DFT results

According to r2SCAN, monoclinic Cs2YSbTe4 (P2/m, no. 10) has an avg. NN distance at the Cs site (6 neighbors) of 3.821 angstrom.